Zn in the Σ = 5 (210) symmetric tilt boundary of fcc Cu, tilt axis [001], number of solute atoms per unit GB area = 1.17 nm⁻² by DFT-PBEsol (remark: the same calculation in r2SCAN missed its lab check) → segregation energy from its most stable site in bulk Cu (negative if bound) (most stable site) -0.17 eV